First-principles data

the reaction CH3C(O)CHC(CH2)O* → CH3C(O)CHCCH2* + O* on Si-terminated PtSi(011) (axes b < a < c) precovered with 15.8 Si per nm² (1.58 nm² cell) was studied in RPBE//rev-vdW-DF2 (remark: the surface itself rearranges; the layer rearranges into a higher form than its reference, and a lower one may exist; the search may have missed a lower arrangement of the layer; the barrier may be too low, as DFT didn't follow the whole path), where its activation barrier from the adsorbed reactant equals 0.57 eV and its reverse activation barrier from the separately adsorbed products equals 0.99 eV. Within RPBE//rev-vdW-DF2, the reaction Ni(CH2CHCH2)Cp(g) + 3 SiH4(g) → NiSi2(s) + CpH(g) + SiH3CH2CHCH2(g) + 4 H2(g) (remark: this method missed its lab check, putting depositions too far uphill) is found to have an electronic reaction energy of -1.72 eV, a reaction free energy with each gas at 1 bar (200 °C) of -2.82 eV, a reaction free energy with each gas at 1 bar (300 °C) of -3.05 eV and a reaction free energy with each gas at 1 bar (400 °C) of -3.28 eV.